r2SCAN ΔSCF on r2SCAN+rVV10 geometries gives a surface Rh atom (bonded to 9 Rh, and to Cl and Mo of the adsorbate; 0.1 Å above the adsorbate-free surface's top heavy atom) beside reacted MoOCl4 (split into Cl2MoO (on Rh) and 2 × Cl (on Rh)) on bare (111)-oriented rhodium surface (surface coverage 1.01 nm⁻²) (remark: its lab check passed, but had no case like this; other products may be lower) an EB(Rh 3d5/2) (EF = 0, calibrated to one experimental line) of 307.10 eV, a XPS chemical shift of Rh 3d5/2 from the substrate component of -0.12 eV, an initial-state part of BE(Rh 3d5/2) − BE(substrate Rh 3d5/2) of -0.23 eV and a Rh 3d5/2 final-state shift vs. the substrate line of 0.11 eV.